First-principles data

When RuWCN (space group Pmm2, orthorhombic) is calculated with MS2 (remark: doubtful: it includes the strain energy of another functional's geometry), the energy of formation is 0.34 eV per atom. When Sc2InBN4 (space group P2/m, monoclinic) is calculated with DFT (LDA), the volume is 12.2 Å³ per atom.